Computed values

Q: What does HSE give for Bi2Te2O7 (space group No. 12)?
A: The cell parameter a is 8.084 angstrom, the b-axis length is 8.043 angstrom, the c lattice constant is 6.029 angstrom, the density is 6.730 g/cc, the avg. NN distance r_NN is 1.998 angstrom and the conventional unit cell angle β is 98.72 °.